Relaxed structures from a DFT study of these cases:
- Ni in place of one Mo atom in the top plane of the Mo(100) surface
- Ni in place of one Mo atom 1.4 Å below the Mo(100) surface
- Ni in place of one Mo atom 3.0 Å below the Mo(100) surface
- Ni in place of one Mo atom 4.6 Å below the Mo(100) surface

They can include metastable forms, forms that only their symmetry keeps from distorting, and reference structures, such as a clean host or a free molecule. Many lattices were held, and may come from another functional. Learned potentials proposed many of the starting structures, and made any amorphous part.

A slab (55 Mo and 1 Ni atoms), relaxed in rev-vdW-DF2 with the first 16 atoms held:
56
Lattice="8.9059 0 0 0 8.9059 0 0 0 22.9" pbc="T T F"
Mo 2.227 0 5.5
Mo 6.679 0 5.5
Mo 0 2.227 5.5
Mo 4.453 2.227 5.5
Mo 2.227 4.453 5.5
Mo 6.679 4.453 5.5
Mo 0 6.679 5.5
Mo 4.453 6.679 5.5
Mo 0 0 7.074
Mo 4.453 0 7.074
Mo 2.227 2.227 7.074
Mo 6.679 2.227 7.074
Mo 0 4.453 7.074
Mo 4.453 4.453 7.074
Mo 2.227 6.679 7.074
Mo 6.679 6.679 7.074
Mo 2.226 0.001 8.618
Mo 6.68 0.001 8.618
Mo 0 2.227 8.611
Mo 4.453 2.226 8.62
Mo 2.226 4.452 8.618
Mo 6.68 4.452 8.618
Mo 0 6.679 8.62
Mo 4.453 6.679 8.634
Mo 2.229 2.227 10.216
Mo 6.677 2.227 10.216
Mo 0 4.456 10.216
Mo 4.453 4.46 10.217
Mo 2.233 6.68 10.217
Mo 6.672 6.68 10.217
Mo 0 8.903 10.216
Mo 4.453 8.899 10.217
Mo 0 2.226 11.748
Mo 2.227 0 11.762
Mo 6.679 0 11.762
Mo 4.453 2.226 11.753
Mo 2.227 4.453 11.762
Mo 6.679 4.453 11.762
Mo 0 6.679 11.753
Mo 4.453 6.679 11.801
Mo 0 0.008 13.395
Mo 4.453 0.028 13.378
Mo 2.218 2.226 13.396
Mo 6.687 2.227 13.396
Mo 0 4.445 13.396
Mo 4.453 4.425 13.377
Mo 2.199 6.679 13.377
Mo 6.707 6.679 13.377
Ni 4.453 6.679 14.599
Mo 2.27 4.496 14.75
Mo 6.637 4.495 14.75
Mo 2.27 8.863 14.75
Mo 6.637 8.863 14.75
Mo 0 2.227 14.752
Mo 4.452 2.227 14.757
Mo 8.905 6.679 14.757

A slab (55 Mo and 1 Ni atoms), relaxed in rev-vdW-DF2 with the first 16 atoms held:
56
Lattice="8.9059 0 0 0 8.9059 0 0 0 22.9" pbc="T T F"
Mo 2.227 0 5.5
Mo 6.679 0 5.5
Mo 0 2.227 5.5
Mo 4.453 2.227 5.5
Mo 2.227 4.453 5.5
Mo 6.679 4.453 5.5
Mo 0 6.679 5.5
Mo 4.453 6.679 5.5
Mo 0 0 7.074
Mo 4.453 0 7.074
Mo 2.227 2.227 7.074
Mo 6.679 2.227 7.074
Mo 0 4.453 7.074
Mo 4.453 4.453 7.074
Mo 2.227 6.679 7.074
Mo 6.679 6.679 7.074
Mo 2.226 0.002 8.625
Mo 6.679 0.001 8.619
Mo 4.456 2.227 8.632
Mo 8.903 2.227 8.632
Mo 2.227 4.451 8.626
Mo 6.679 4.452 8.619
Mo 0.001 6.679 8.622
Mo 4.452 6.679 8.622
Mo 0.002 0.006 10.217
Mo 4.451 0.006 10.218
Mo 2.226 2.226 10.207
Mo 6.679 2.226 10.214
Mo 0.001 4.447 10.217
Mo 4.451 4.447 10.217
Mo 2.226 6.679 10.202
Mo 6.679 6.679 10.215
Mo 4.495 2.225 11.789
Mo 8.864 2.226 11.789
Mo 2.226 4.493 11.768
Mo 6.68 4.459 11.754
Mo 4.463 6.679 11.757
Mo 8.896 6.679 11.757
Mo 2.227 8.865 11.768
Mo 6.679 8.9 11.754
Ni 2.226 2.226 12.903
Mo 6.68 2.225 13.429
Mo 4.492 4.463 13.372
Mo 8.867 4.464 13.372
Mo 2.227 6.679 13.401
Mo 6.68 6.68 13.401
Mo 4.492 8.894 13.373
Mo 8.867 8.894 13.372
Mo 2.226 0.286 14.716
Mo 2.226 4.168 14.715
Mo 0.054 6.678 14.744
Mo 4.399 6.676 14.745
Mo 6.681 0.064 14.762
Mo 0.554 2.227 14.772
Mo 3.897 2.226 14.771
Mo 6.679 4.39 14.761

A slab (55 Mo and 1 Ni atoms), relaxed in rev-vdW-DF2 with the first 16 atoms held:
56
Lattice="8.9059 0 0 0 8.9059 0 0 0 22.9" pbc="T T F"
Mo 2.227 0 5.5
Mo 6.679 0 5.5
Mo 0 2.227 5.5
Mo 4.453 2.227 5.5
Mo 2.227 4.453 5.5
Mo 6.679 4.453 5.5
Mo 0 6.679 5.5
Mo 4.453 6.679 5.5
Mo 0 0 7.074
Mo 4.453 0 7.074
Mo 2.227 2.227 7.074
Mo 6.679 2.227 7.074
Mo 0 4.453 7.074
Mo 4.453 4.453 7.074
Mo 2.227 6.679 7.074
Mo 6.679 6.679 7.074
Mo 2.225 0 8.622
Mo 6.683 0 8.617
Mo 4.458 2.231 8.62
Mo 8.9 2.232 8.614
Mo 2.229 4.453 8.622
Mo 4.458 6.675 8.621
Mo 8.9 6.673 8.614
Mo 6.682 4.453 8.673
Mo 0 0 10.215
Mo 4.453 0 10.207
Mo 2.226 2.228 10.207
Mo 6.675 2.218 10.207
Mo 0.015 4.454 10.206
Mo 4.446 4.454 10.205
Mo 2.227 6.679 10.207
Mo 6.675 6.687 10.207
Mo 6.695 0.001 11.741
Mo 8.873 2.255 11.739
Ni 6.724 4.449 11.726
Mo 8.873 6.653 11.739
Mo 2.217 0.001 11.77
Mo 4.476 2.24 11.757
Mo 2.222 4.453 11.761
Mo 4.476 6.667 11.758
Mo 4.498 0 13.342
Mo 2.192 2.239 13.349
Mo 4.491 4.454 13.327
Mo 2.19 6.667 13.349
Mo 8.888 0.002 13.385
Mo 6.686 2.215 13.375
Mo 0.001 4.454 13.382
Mo 6.686 6.691 13.374
Mo 8.855 2.246 14.738
Mo 6.719 4.453 14.671
Mo 8.857 6.665 14.737
Mo 6.732 -0.001 14.764
Mo 4.222 2.197 14.796
Mo 2.511 4.45 14.811
Mo 4.219 6.711 14.796
Mo 2.479 8.903 14.806

A slab (55 Mo and 1 Ni atoms), relaxed in rev-vdW-DF2 with the first 16 atoms held:
56
Lattice="8.9059 0 0 0 8.9059 0 0 0 22.9" pbc="T T F"
Mo 2.227 0 5.5
Mo 6.679 0 5.5
Mo 0 2.227 5.5
Mo 4.453 2.227 5.5
Mo 2.227 4.453 5.5
Mo 6.679 4.453 5.5
Mo 0 6.679 5.5
Mo 4.453 6.679 5.5
Mo 0 0 7.074
Mo 4.453 0 7.074
Mo 2.227 2.227 7.074
Mo 6.679 2.227 7.074
Mo 0 4.453 7.074
Mo 4.453 4.453 7.074
Mo 2.227 6.679 7.074
Mo 6.679 6.679 7.074
Mo 2.232 0 8.606
Mo 6.677 0 8.611
Mo 4.453 2.228 8.622
Mo 8.904 2.229 8.608
Mo 2.23 4.453 8.622
Mo 6.682 4.453 8.623
Mo 4.453 6.678 8.622
Mo 8.904 6.677 8.608
Ni 0.019 0 10.163
Mo 4.456 0 10.199
Mo 2.193 2.195 10.196
Mo 6.71 2.197 10.198
Mo 4.455 4.453 10.205
Mo 8.904 4.453 10.206
Mo 2.193 6.711 10.196
Mo 6.71 6.709 10.198
Mo 2.233 4.453 11.748
Mo 2.24 0 11.759
Mo 6.691 0 11.77
Mo 4.452 2.228 11.754
Mo 8.902 2.237 11.763
Mo 6.682 4.453 11.761
Mo 4.452 6.678 11.754
Mo 8.902 6.669 11.763
Mo 0.027 0 13.275
Mo 2.208 2.227 13.342
Mo 6.655 2.232 13.348
Mo 2.208 6.679 13.342
Mo 6.655 6.674 13.348
Mo 4.474 0 13.353
Mo 0.033 4.453 13.368
Mo 4.466 4.453 13.364
Mo 2.416 0 14.775
Mo 6.948 0 14.789
Mo 4.255 2.198 14.777
Mo 8.691 2.181 14.785
Mo 2.41 4.453 14.772
Mo 6.902 4.453 14.785
Mo 4.256 6.706 14.777
Mo 8.692 6.724 14.785
